## Ru2PtNiAl4 in P4/mmm, (110) surface, 6.4 Å film
PET-OMat-S (machine-learned potential) results
surface energy: 1.8 J/m²

## SrHgPb in P6_3mc, (11-20) surface plane, 10.0 Å thin film
mBEEF results
remark: doubtful: it includes the strain energy of another functional's geometry
surface energy: 0.6 J/m²

## TiRhCoSn in F-43m, (1 1 0) surface plane, 8.7 Å thin film
PET-OMat-S (machine-learned potential) results
remark: not the ground state
surface energy: 1.3 J/m²

## WN2 in P6422, (10-11) surface, 7.9 Å film
HISS results
remark: doubtful: it includes the strain energy of another functional's geometry
surface energy: 1.7 J/m²

## MgAg8In2 in C2/m, (1 0 0) surface plane, 14.3 Å thin film
GGA-PBEsol results
surface energy: 1.0 J/m²

## Ba2Pd6GaAl in R-3, (11-20) surface plane, 10.0 Å thin film
GGA-PBEsol results
surface energy: 1.1 J/m²

## AlGeO3 in P-31m, (10-10) surface plane, 12.6 Å thin film
HSE results
surface energy: 1.4 J/m²

## AgNbSe3 in Cmcm, (1 0 0) surface plane, 3.5 Å thin film
GAM results
remark: doubtful: it includes the strain energy of another functional's geometry
surface energy: 0.1 J/m²